[DFT-r2SCAN] copper diffusion along the coincidence-site-lattice interface between rhodium (111) and titanium-terminated TiN(111), 16:13 heterointerface supercell, azimuthal angle 13.9°, misfit strain of -0.4% and -0.4% accommodated in TiN (remark: this method missed its lab check; an idealized interface; metastable, as the host can rebuild around the defect): migration barrier of the pair of substitutional Cu and a vacancy on Rh sites (along [-101]) = 1.86 eV, migration barrier of the pair of substitutional Cu and a vacancy on Rh sites (along [1-21]) = 1.86 eV